r2SCAN+rVV10 run on HfVS4 in P2/m finished: average DOS within approximately ±0.2 eV of the Fermi level = 0.341 states/eV per atom, spin polarisation near the Fermi level = 89.70 %, largest single-site spin moment (m_max) = 1.243 μ_B
DFT (PBEsol) run on MoPt2-type Ni2V (001), film thickness 7.5 Å finished: average DOS within approximately ±0.2 eV of the Fermi level = 1.416 states/eV per atom
PBE+D3(BJ) run on AsCu2 in P4/nmm, no. 129 finished: average DOS within approximately ±0.2 eV of the Fermi level = 0.355 states/eV per atom
DFT (PBEsol) run on Hf2Zr3C2N3 in Immm, (010) surface, 9.1 Å film finished: average DOS within approximately ±0.2 eV of the Fermi level = 0.171 states/eV per atom
DFT-LDA run on NiPtSi in F-43m, no. 216 finished: average DOS within approximately ±0.2 eV of the Fermi level = 0.505 states/eV per atom, average band velocity magnitude at E_F = 5.669 10⁵ m/s
DFT (PBEsol) run on ordered NiGe0.5Si0.5, (100) film, roughly 9 Å in thickness, outermost Ge sites occupied by Pt finished: average DOS within approximately ±0.2 eV of the Fermi level = 0.495 states/eV per atom
DFT (PBE) run on CuNi (110) in P4/mmm, no. 123, film thickness 7.0 Å finished: average DOS within approximately ±0.2 eV of the Fermi level = 1.109 states/eV per atom, spin polarisation near the Fermi level = -62.74 %, largest single-site spin moment (m_max) = 0.682 μ_B
DFT (PBE) run on In2Bi in P63/mmc finished: average DOS within approximately ±0.2 eV of the Fermi level = 0.426 states/eV per atom
r2SCAN meta-GGA run on alpha-CrO4Sr2 (001), film thickness 19.1 Å finished: average DOS within approximately ±0.2 eV of the Fermi level = 0.460 states/eV per atom, spin polarisation near the Fermi level = 100 %, largest single-site spin moment (m_max) = 2.008 μ_B
DFT (PBE) run on MoTiC2 in P-6m2, (11-20) surface, 5.4 Å film (remark: doubtful: the cells may differ in a second way, such as a distortion that only some of them made, so their differences needn't come from the stated change) finished: average DOS within approximately ±0.2 eV of the Fermi level = 0.498 states/eV per atom
PBE+D3(BJ) run on NbS4Sn in C2/m, no. 12, sheet, thickness 1 layer finished: average DOS within approximately ±0.2 eV of the Fermi level = 0.463 states/eV per atom
SCC-DFTB (tight binding) run on 4H-Ag (10-10), film thickness 5.1 Å (remark: doubtful) finished: average DOS within approximately ±0.2 eV of the Fermi level = 0.343 states/eV per atom